Simulation summary

Compound	Symmetry	Case	Theory	Sole stable charge state [e]
ordered AlSb₀.₇₅As₀.₂₅	P-43m	nitrogen substitutional on antimony (N_{Sb}), alloy with an ordered atomic arrangement	hybrid DFT (HSE06)	0.00